Calculated properties

Compound  Space group  Case  Theory  Remark  Result
YTiNO2  I212121  neutral Ti vacancy, 40-atom cell  DFT (r2SCAN)  -  average nearest-neighbor outward relaxation at the defect site -0.065 Å; maximum host-atom displacement 0.817 Å
ordered Sn0.125Si0.875  #11  neutral Si monovacancy (site 6 of 7), 32 atoms/cell  DFT (r2SCAN)  -  average nearest-neighbor outward relaxation at the defect site -0.233 Å; maximum host-atom displacement 0.609 Å
HfPdSi  #11  neutral Pd monovacancy (next to 5 Hf, 3 Pd and 4 Si), 36 atoms/cell  DFT (r2SCAN)  -  average nearest-neighbor outward relaxation at the defect site -0.030 Å; maximum host-atom displacement 0.095 Å
AsBr2ClSr3  #123  neutral Cl on the Br site, 28 atoms/cell  DFT (r2SCAN)  -  average nearest-neighbor outward relaxation at the defect site -0.063 Å; maximum host-atom displacement 0.065 Å
As2GaIn2P  #1  neutral Ga on the In site (site 2 of 3), 36 atoms/cell  DFT (r2SCAN)  -  average nearest-neighbor outward relaxation at the defect site -0.145 Å; maximum host-atom displacement 0.151 Å
Cs2ZnS2  Ibam  neutral Cs vacancy, 30-atom cell  DFT (r2SCAN)  -  average nearest-neighbor outward relaxation at the defect site -0.048 Å; maximum host-atom displacement 0.322 Å
Ca2Pt4SnSi3  P-4m2  neutral Si vacancy (5-fold site), 30-atom cell  DFT (r2SCAN)  -  average nearest-neighbor outward relaxation at the defect site 0.070 Å; maximum host-atom displacement 0.423 Å
Ge9Si5  #8  neutral Si monovacancy (site 4 of 5), 42 atoms/cell  DFT (r2SCAN)  -  average nearest-neighbor outward relaxation at the defect site -0.150 Å; maximum host-atom displacement 0.223 Å
Ge2IrNiSi2  #166  neutral Ir monovacancy, 24 atoms/cell  DFT (r2SCAN)  -  average nearest-neighbor outward relaxation at the defect site -0.076 Å; maximum host-atom displacement 0.364 Å
MgCrO4 (magnesium chromate)  #12  neutral Mg monovacancy (site 2 of 2), 24 atoms/cell  hybrid DFT (HSE06)  -  average nearest-neighbor outward relaxation at the defect site 0.067 Å; maximum host-atom displacement 0.290 Å
SSc6Se5  #12  neutral Sc monovacancy (site 2 of 2), 36 atoms/cell  DFT (r2SCAN)  -  average nearest-neighbor outward relaxation at the defect site 0.012 Å; maximum host-atom displacement 0.247 Å
Ca2Ge3NiPt4  #115  neutral Ge on the Pt site (site 3 of 3), 30 atoms/cell  DFT (r2SCAN)  -  average nearest-neighbor outward relaxation at the defect site -0.077 Å; maximum host-atom displacement 0.277 Å
GaLa2Zn7  #115  neutral Zn monovacancy (site 4 of 5), 30 atoms/cell  DFT (r2SCAN)  -  average nearest-neighbor outward relaxation at the defect site -0.105 Å; maximum host-atom displacement 0.180 Å
AsGa2InSb2  #6  neutral Ga monovacancy (site 1 of 4), 24 atoms/cell  DFT (r2SCAN)  -  average nearest-neighbor outward relaxation at the defect site -0.489 Å; maximum host-atom displacement 2.022 Å
Mo2V  #139  neutral Mo monovacancy, 27 atoms/cell  DFT (r2SCAN)  -  average nearest-neighbor outward relaxation at the defect site -0.054 Å; maximum host-atom displacement 0.064 Å
CrIr9Nb2  #123  neutral Ir monovacancy (site 3 of 4), 48 atoms/cell  DFT (r2SCAN)  -  average nearest-neighbor outward relaxation at the defect site -0.030 Å; maximum host-atom displacement 0.077 Å
Br6Ge2Pb  #166  neutral Br monovacancy (site 1 of 3), 36 atoms/cell  r²SCAN+rVV10  doubtful: the cells may differ in a second way, such as a distortion that only some of them made, so their differences needn't come from the stated change  average nearest-neighbor outward relaxation at the defect site -0.255 Å; maximum host-atom displacement 0.306 Å
ordered CdS0.5Se0.5  #2  neutral Se monovacancy (site 2 of 2), 36 atoms/cell  DFT (r2SCAN)  -  average nearest-neighbor outward relaxation at the defect site 0.122 Å; maximum host-atom displacement 0.148 Å
Al4Ca2Pd3Pt  #115  neutral Ca on the Al site (site 3 of 3), 40 atoms/cell  DFT (r2SCAN)  -  average nearest-neighbor outward relaxation at the defect site 0.194 Å; maximum host-atom displacement 0.640 Å
Ag3Au12Mn  #123  neutral Au monovacancy (site 2 of 5), 32 atoms/cell  DFT (r2SCAN)  -  average nearest-neighbor outward relaxation at the defect site -0.032 Å; maximum host-atom displacement 0.051 Å
Co5NiSe8  #119  neutral Co monovacancy (4-fold site), 28 atoms/cell  DFT (r2SCAN)  -  average nearest-neighbor outward relaxation at the defect site 0.043 Å; maximum host-atom displacement 0.044 Å
AuCu3Sn4  P-3m1  neutral Sn vacancy (site 2 of 4), 48-atom cell  DFT (r2SCAN)  -  average nearest-neighbor outward relaxation at the defect site 0.030 Å; maximum host-atom displacement 0.089 Å
Ge3Si  R-3  neutral Si vacancy, 64-atom cell  DFT (r2SCAN)  -  average nearest-neighbor outward relaxation at the defect site -0.410 Å; maximum host-atom displacement 1.138 Å
Ge2NiSr2  #12  neutral Sr monovacancy (8-fold site), 30 atoms/cell  DFT (r2SCAN)  -  average nearest-neighbor outward relaxation at the defect site 0.005 Å; maximum host-atom displacement 0.222 Å
Al4As3In4Sb5  #8  neutral Al monovacancy (next to 2 As and 2 Sb), 32 atoms/cell  DFT (r2SCAN)  -  average nearest-neighbor outward relaxation at the defect site -0.222 Å; maximum host-atom displacement 0.510 Å
Ag2PdSc3  #123  neutral Pd on the Sc site (14-fold site), 24 atoms/cell  DFT (r2SCAN)  -  average nearest-neighbor outward relaxation at the defect site -0.015 Å; maximum host-atom displacement 0.483 Å
MnRuScSi2  #119  neutral Si monovacancy, 25 atoms/cell  DFT (r2SCAN)  -  average nearest-neighbor outward relaxation at the defect site -0.132 Å; maximum host-atom displacement 0.206 Å
GaLaSe2  #5  neutral La monovacancy, 32 atoms/cell  DFT (r2SCAN)  -  average nearest-neighbor outward relaxation at the defect site 0.067 Å; maximum host-atom displacement 1.866 Å
LiVF4  Cmmm  neutral V vacancy, 24-atom cell  DFT (PBEsol)  -  average nearest-neighbor outward relaxation at the defect site 0.252 Å; maximum host-atom displacement 0.396 Å
AlGa3N2Sb2  #1  neutral Sb on the Ga site (site 6 of 6), 32 atoms/cell  DFT (r2SCAN)  doubtful: the result may have an error that comes from the set-up or the analysis  average nearest-neighbor outward relaxation at the defect site 0.021 Å
C2Ti3Zn MAX phase  -  neutral Zn monovacancy, 48 atoms/cell  DFT (r2SCAN)  -  average nearest-neighbor outward relaxation at the defect site -0.004 Å; maximum host-atom displacement 0.056 Å
W3MoRu12  Pmm2  neutral Ru vacancy (site 2 of 8), 32-atom cell  DFT (r2SCAN)  -  average nearest-neighbor outward relaxation at the defect site -0.019 Å; maximum host-atom displacement 0.049 Å